First-principles data

When johannsenite (CaMnSi2O6) is calculated with r2SCAN+U, the αV/3 at 300 K is 8.7 ppm/°C, the average linear thermal expansion coefficient between 300 and 1000 K is 10.0 ppm/°C, the fully quasi-harmonic thermal expansion coefficient at 300 K is 9.2 ppm/°C, the average Gruneisen parameter at 300 K is 1.03, the thermal pressure coefficient at 300 K is 2.5 MPa/K and the volumetric expansion from zero-point vibrations relative to the static lattice is 0.76 % of volume.

We ran r²SCAN on Ba2CuO3 [Immm, No. 71] and found that its αV/3 at 300 K is 12.8 ppm/°C, its fully quasi-harmonic thermal expansion coefficient at 300 K is 13.8 ppm/°C, its average Gruneisen parameter at 300 K is 1.58, its thermal pressure coefficient at 300 K is 3.4 MPa/K, its volumetric expansion from zero-point vibrations relative to the static lattice is 0.65 % of volume and its average atomic volume at 300 K is 17.26 Å3/atom.